According to HSE06, Sn on Hf's site next to Sn on Hf's site in monoclinic HfO2 (P21/c) (charge -1, spin 1/2, about C1 symmetry, nucleus: O with 2 Hf at 2.02 to 2.10 Å and 1 Sn at 2.09 Å, 2.09 Å from the atom with the most spin) (remark: this charge is never the stable one) has a net p spin on the atom (in its PAW sphere) of 0.044 electrons.
According to HSE06, the F_O–F_O center in θ-Al2O3 (charge +1, spin 1/2, on the O site with 3 Al at a mean 1.83 Å and the O site with 3 Al at a mean 1.79 Å, about C1 symmetry, nucleus: O with 4 Al at 1.76 to 1.98 Å, 1.76 Å from the atom with the most spin) (remark: this charge is never the stable one) has a net p spin on the atom (in its PAW sphere) of 0.028 electrons.